According to r2SCAN, a N3≡Ga• dangling bond near the SiO2/Al0.25Ga0.75N polar-face interfaces (0.6 Å into the Al0.25Ga0.75N from interface 1, the metal face, (0001), of Al0.25Ga0.75N against SiO2, total charge 0, reaction: Ga• + H2O → Ga-OH + H) (remark: one path at one site in one model; the released atom ends up bonded, not free; the products have a lower arrangement; not checked against measurements) has a formation energy of the final state from the neutral dangling bond and gas-phase H2O of -0.67 eV.

According to r2SCAN+rVV10, a MoSSe homobilayer stacked AbA AbA, atomic sequence Se-Mo-S-S-Mo-Se from the bottom (compressive normal stress of 2 GPa across the layers, letters run bottom to top, capital letters denote anions) (remark: not checked against measurements) has an energy (enthalpy) difference with respect to the AbA BcB configuration of 142.82 meV per unit cell and an interlayer separation measured between the facing planes of atoms of 3.448 Å.

At the HSE06 level, a substitutional O impurity at the N site complexed with a substitutional S impurity at the N site in wurtzite aluminium nitride (P6_3mc) (charge +1, spin 1/2, about C1 symmetry, nucleus: Al with 2 N at 1.86 to 1.87 Å, 1 O at 1.97 Å and 1 S at 2.28 Å, with the most spin) (remark: this charge is never the stable one) shows an atomic spin population (Voronoi partitioning) of 0.308 electrons, a s-orbital spin population in the atom's PAW sphere of 0.045 electrons, a p-projected spin magnetization within the atom's PAW sphere of 0.069 electrons and a d-orbital spin population in the atom's PAW sphere of 0.021 electrons.

According to rev-vdW-DF2, the reaction SiH3Cl* → SiH3* + Cl* on Si-terminated CoSi2(111) precovered with 2.7 Me-amd per nm² (1.49 nm² cell, Me-amd: N,N'-dimethylacetamidinate) (remark: this method missed its lab check on clean surfaces' barriers; the layer has a lower arrangement that the search missed; any barrier to entering the layer is left out; the saddle is mainly another motion than the bond's breaking) has a transition-state energy relative to the gas-phase reactant of 0.23 eV.